Computed values

formula  space group  case  observed  theory  computed band gap [eV]
PbVN2  R-3m  at 12 GPa  -  WC  0.00
Ba2H3NO6  P-62m  +2.4% biaxial strain in the (0001) plane  -  LDA  2.71
rhombohedral lanthanum orthoferrite  -  spins alternating (0001) planes  -  HSE03  3.17
calcite-type cobalt(II) carbonate  -  +1.5% uniaxial strain along [0001]  -  r2SCAN  1.57
wurtzite boron monoarsenide  P63mc  -  BAs (zincblende, F-43m): band gap = 1.82 eV  PW91  1.17
rutile manganese difluoride  P42/mnm  -  band gap = 9.0 eV (rutile)  HSE06  4.86
ScBi2GaO6  R-3  -2% biaxial strain in the (0001) plane  -  rev-vdW-DF2  2.54
MgZn  P63/mmc  -1.2% uniaxial strain along [0001]  unstrained MgZn (phase not stated): band gap = 0 eV (metallic, no gap)  PBE  0.00